Computed values

Crystal & Space group & System & Method & Remark & Charge-state transition level (0/-1) referenced to the VBM [eV] & Charge-state transition level (0/-1) under the CBM [eV] \\
\hline
TeSe$_2$ & #166 & aluminum-on-tellurium substitution (AlTe) & r2SCAN+rVV10 with HSE06 band edges & further charges may be stable & 0.00 & 0.41 \\